polar o-HfO2 with 12.5% of the cations replaced by Ce, film orientation (001), biaxial strain 0%, one Hf28Ce4O64 SQS, switching path: uniform, via tetragonal | PBEsol (remark: the same calculation in r2SCAN+rVV10 missed its lab check; real films switch at far lower fields) | intrinsic coercive field from max. dE/dP along the path, forward switching: 13.3 MV/cm | theoretical intrinsic coercivity from the steepest slope of the polarization-reversal path, backward: 12.8 MV/cm
wurtzite ZnO with Li on 16.7% of the cation sites and Al on 16.7% of the cation sites, stress-free, one quasi-random Zn32Li8Al8O48 cell, uniform polarization reversal through the layered hexagonal structure | PBEsol (remark: the same calculation in r2SCAN+rVV10 missed its lab check; real films switch at far lower fields) | intrinsic coercive field from max. dE/dP along the path, forward switching: 14.2 MV/cm | theoretical intrinsic coercivity from the steepest slope of the polarization-reversal path, backward: 16.3 MV/cm
polar o-HfO2 with 6.25% of the cations replaced by Mg and 3.12% of the O sites left vacant as compensation, film orientation (001), biaxial strain -2%, one Hf30Mg2O62 SQS, switching path: uniform, via tetragonal | r2SCAN (remark: the same calculation in r2SCAN+rVV10 missed its lab check; the tetragonal structure is distorted; real films switch at far lower fields) | intrinsic coercive field from max. dE/dP along the path, forward switching: 15.0 MV/cm | theoretical intrinsic coercivity from the steepest slope of the polarization-reversal path, backward: 13.1 MV/cm
polar orthorhombic (Pca21) Hf0.5Zr0.5O2 with N on 3.12% of the anion sites and compensating vacancies on 1.56% of the O sites, (111) film at -2% biaxial strain, one quasi-random Hf16Zr16O61N2 cell, uniform polarization reversal through the tetragonal structure | LDA (remark: the same calculation in r2SCAN+rVV10 missed its lab check; the tetragonal structure is distorted; real films switch at far lower fields) | intrinsic coercive field from max. dE/dP along the path, forward switching: 9.2 MV/cm | theoretical intrinsic coercivity from the steepest slope of the polarization-reversal path, backward: 7.4 MV/cm
Pca2₁ ZrO2 with Mg on 6.25% and Nb on 12.5% of the cation sites, zero stress, single Zr26Nb4Mg2O64 SQS, homogeneous polarization switching via the tetragonal phase | LDA (remark: the same calculation in r2SCAN+rVV10 missed its lab check; real films switch at far lower fields) | intrinsic coercive field from max. dE/dP along the path, forward switching: 7.7 MV/cm | theoretical intrinsic coercivity from the steepest slope of the polarization-reversal path, backward: 10.6 MV/cm
O-substituted wurtzite Al0.75Sc0.25N (anion-site fraction 6.25%) with compensating cation vacancies (cation-site fraction 2.08%), (0001) epitaxial film, biaxial strain of 0%, alloy modelled by one Al35Sc12N45O3 SQS, spatially uniform P reversal passing through hexagonal BN-like layers | LDA (remark: the same calculation in r2SCAN+rVV10 missed its lab check; real films switch at far lower fields) | intrinsic coercive field from max. dE/dP along the path, forward switching: 24.8 MV/cm | theoretical intrinsic coercivity from the steepest slope of the polarization-reversal path, backward: 23.6 MV/cm
polar orthorhombic (Pca21) HfO2 with In on 6.25% of the cation sites and compensating vacancies on 1.56% of the O sites, (111) film at 0% biaxial strain, one quasi-random Hf30In2O63 cell, uniform polarization reversal through the tetragonal structure | PBEsol (remark: the same calculation in r2SCAN+rVV10 missed its lab check; real films switch at far lower fields) | intrinsic coercive field from max. dE/dP along the path, forward switching: 15.7 MV/cm | theoretical intrinsic coercivity from the steepest slope of the polarization-reversal path, backward: 15.9 MV/cm
polar o-HfO2 with 6.25% of the cations replaced by Lu and 1.56% of the O sites left vacant as compensation, film orientation (111), biaxial strain +2%, one Hf30Lu2O63 SQS, switching path: uniform, via tetragonal | r2SCAN (remark: the same calculation in r2SCAN+rVV10 missed its lab check; real films switch at far lower fields) | intrinsic coercive field from max. dE/dP along the path, forward switching: 9.6 MV/cm | theoretical intrinsic coercivity from the steepest slope of the polarization-reversal path, backward: 10.5 MV/cm
polar o-HfO2 with 12.5% of the cations replaced by Eu and 3.12% of the O sites left vacant as compensation, stress-free, single Hf28Eu4O62 special quasirandom structure, collective polarization reversal through the Pbcm intermediate with oxygen crossing the cation planes | LDA (remark: the same calculation in r2SCAN+rVV10 missed its lab check; real films switch at far lower fields) | intrinsic coercive field from max. dE/dP along the path, forward switching: 22.1 MV/cm | theoretical intrinsic coercivity from the steepest slope of the polarization-reversal path, backward: 29.4 MV/cm
Y,Cl-codoped polar orthorhombic ZrO2 (Pca2₁) with Y on 6.25% of cation sites and Cl on 3.12% of anion sites, stress-free, one SQS (Zr30Y2O62Cl2), homogeneous switching, polar layers become spacers and spacers become polar | r2SCAN (remark: the same calculation in r2SCAN+rVV10 missed its lab check; another path to the same state is lower; real films switch at far lower fields) | intrinsic coercive field from max. dE/dP along the path, forward switching: 8.7 MV/cm | theoretical intrinsic coercivity from the steepest slope of the polarization-reversal path, backward: 3.7 MV/cm
wurtzite AlN alloyed with Ca and Hf at 16.7% and 16.7% of the cation sites, respectively, (0001) epitaxial film, biaxial strain of -1%, alloy modelled by one Al32Ca8Hf8N48 SQS, spatially uniform P reversal passing through hexagonal BN-like layers | r2SCAN+rVV10 (remark: this method missed its lab check; real films switch at far lower fields) | intrinsic coercive field from max. dE/dP along the path, forward switching: 31.6 MV/cm | theoretical intrinsic coercivity from the steepest slope of the polarization-reversal path, backward: 31.8 MV/cm
wurtzite GaN alloyed with Li and Ti at 2.08% and 4.17% of the cation sites, respectively, unstressed, one Ga45Ti2LiN48 SQS, uniform polarity inversion across the flat-layer hexagonal state | r2SCAN+rVV10 (remark: this method missed its lab check; real films switch at far lower fields) | intrinsic coercive field from max. dE/dP along the path, forward switching: 36.2 MV/cm | theoretical intrinsic coercivity from the steepest slope of the polarization-reversal path, backward: 36.2 MV/cm
polar orthorhombic (Pca21) Hf0.5Zr0.5O2, (011) film at +3% biaxial strain, one quasi-random Hf16Zr16O64 cell, uniform polarization reversal with oxygen crossing the cation planes, through Pbcm | r2SCAN (remark: the same calculation in r2SCAN+rVV10 missed its lab check; real films switch at far lower fields) | intrinsic coercive field from max. dE/dP along the path, forward switching: 14.6 MV/cm | theoretical intrinsic coercivity from the steepest slope of the polarization-reversal path, backward: 15.0 MV/cm
polar o-HfO2 with 6.25% of the cations replaced by Y and 1.56% of the O sites left vacant as compensation, film orientation (111), biaxial strain -2%, one Hf30Y2O63 SQS, switching path: uniform, via tetragonal | LDA (remark: the same calculation in r2SCAN+rVV10 missed its lab check; real films switch at far lower fields) | intrinsic coercive field from max. dE/dP along the path, forward switching: 11.7 MV/cm | theoretical intrinsic coercivity from the steepest slope of the polarization-reversal path, backward: 9.9 MV/cm
wurtzite AlN alloyed with Ca and Ti at 8.33% and 8.33% of the cation sites, respectively, (0001) epitaxial film, biaxial strain of +3%, alloy modelled by one Al40Ca4Ti4N48 SQS, spatially uniform P reversal passing through hexagonal BN-like layers | r2SCAN+rVV10 (remark: this method missed its lab check; real films switch at far lower fields) | intrinsic coercive field from max. dE/dP along the path, forward switching: 19.1 MV/cm | theoretical intrinsic coercivity from the steepest slope of the polarization-reversal path, backward: 17.7 MV/cm
polar o-Hf0.5Zr0.5O2 with 6.25% of the cations replaced by Lu and 1.56% of the O sites left vacant as compensation, -2% biaxially strained (001) film, disorder represented by a single Hf15Zr15Lu2O63 SQS, concerted polarization flip, polar and spacer layers exchanging roles | PBEsol (remark: the same calculation in r2SCAN+rVV10 missed its lab check; real films switch at far lower fields) | intrinsic coercive field from max. dE/dP along the path, forward switching: 10.4 MV/cm | theoretical intrinsic coercivity from the steepest slope of the polarization-reversal path, backward: 8.9 MV/cm